DFT results

Compound & System & Functional & Remark & Initial-state O 1s binding-energy shift (relative to its element's mean in the defect-free film) [eV] & Initial-state O 1s binding-energy shift (relative to the same atom without the defect) [eV] \\
\hline
glassy InGaZnO₄ & O atom (bonded to 2 In and 2 Ga; to 2 In and 1 Ga without the defect; 2.24 Å from the defect) at an O vacancy (charge 0; the missing O was bonded to 2 Ga and 1 Zn; nearest metals Ga at 1.6 Å, Zn at 1.6 Å, Ga at 1.7 Å, Zn at 3.1 Å and In at 3.3 Å) & r2SCAN & not checked against measurements; a learned potential made the glass; with the core hole its sign may differ & 0.52 & 0.35 \\